{"compound": "Fe2 Ge1 Sc2 Si3 Zr2", "space_group": "Cm", "method": "LDA", "mean density of states in a window of roughly ±0.4 eV centred on E_F [states/eV per atom]": 0.719}
{"compound": "CsCl-type TiRu", "system": "Cd_Ti, site fraction 1/16", "method": "r2SCAN+SOC", "substitution energy E_sub [eV]": 2.20}
{"compound": "LiAg3Cu2P2S8", "space_group": "C2", "method": "PET-OMat-S+D3(BJ) (machine-learned potential)", "bulk elastic modulus [GPa]": 63}
{"compound": "Cu1 Ga3 Sc2(11-20) surface", "space_group": "P3m1", "system": "slab thickness = 4.2 Å", "method": "PBEsol", "surface energy [J/m^2]": 1.58}